First-principles data

* clean Si(001)-2×1, strained by −3.0% in its plane, reaction GeH4(g) → GeH3* + H* (dissociative adsorption) at the two atoms of one dimer (bare Si and bare Si), 2.22 nm² cell: transition-state theory on r2SCAN+rVV10 (remark: this method missed its lab check on barriers) log10 k_ads→TS (k in s⁻¹) at 800 °C 10.4, log10 k_ads→TS (k in s⁻¹) at 1000 °C 10.6